{"compound": "adsorption system of XeF2 on hydroxylated In2O3(111) (bixbyite), 3.4 bridging OH nm^-2", "system": "molecular adsorption, coverage 0.56 nm⁻²", "method": "r2SCAN+rVV10", "remark": "not checked against measurements; at best metastable, as a reacted form is lower in r2SCAN+rVV10", "E_ad (negative values indicate attraction to the surface) [eV]": -0.74}
{"compound": "NH3* → NH2* + H* on Ru(10-15) with 1.2 chd per nm²", "system": "1.69 nm² cell, chd: 1,3-cyclohexadiene", "method": "RPBE//rev-vdW-DF2", "remark": "not checked against measurements", "reaction energy for separately adsorbed reactants and products [eV]": -0.51}
{"compound": "monoclinic Ga2O3", "system": "iron-lithium pair (Fe_Ga–Li_Ga), lowest-energy structure taken separately for each charge", "method": "r2SCAN meta-GGA", "remark": "the supercell may bias an open shell's anisotropy; not checked against measurements", "min eig(P_ij), elastic dipole tensor, q = -1, E_F − E_VBM = 0 (positive for expansion) [eV]": -2.8, "median eigenvalue of P_ij for q = -1 and E_F = E_v (positive = lattice expansion) [eV]": 1.0, "highest principal component of the elastic dipole tensor, P_max (charge state -1, Fermi level at the valence band maximum, positive for expansion of the host) [eV]": 2.0}
{"compound": "Ge", "system": "aluminum-nitrogen pair (Al_Ge–N_Ge), net magnetization 1 μB (q = -1), 0 μB (q = -2)", "method": "HISS", "remark": "one charge is never the lowest (negative U); from an extrapolated curve; such barriers missed their lab check, and real ones can be far lower", "ΔE_b for hole capture, q = -2 (classical, from potential energy curves along the configuration coordinate) [eV]": 0.09}